Computed values

We ran DD-PBE0 on HSE06 geometries on the complex formed by the sodium interstitial and a gallium-for-silicon substitution (Naᵢ–Ga_Si) in alpha-quartz silica (charge +1, spin 1/2, about C1 symmetry, nucleus: Na with 6 O at 2.18 to 2.58 Å, part of the defect, 3.47 Å from the atom with the most spin) (remark: HSE06, which gave the structure, may spread the hole too far) and found that its ²³Na nuclear quadrupole coupling constant is -5.43 MHz and its Voronoi atomic spin population ρ is 0.000 electrons.